A surface Pt atom (bonded to H and 9 Pt; level with the adsorbate-free surface's top heavy atom; one of 3 alike) beside the adsorbed product of the step SiHMe3 → SiMe3* + H* on bare Pt(111) (coverage 0.94 per nm²) was studied in r2SCAN+rVV10 (remark: the program warned about the relaxation's electronic state; the product may have lower forms), where its Pt–H bond length equals 1.86 angstrom, its minimum bond distance r$_{min}$(Pt–Pt) equals 2.75 angstrom and its maximum Pt–Pt bond length equals 2.85 angstrom.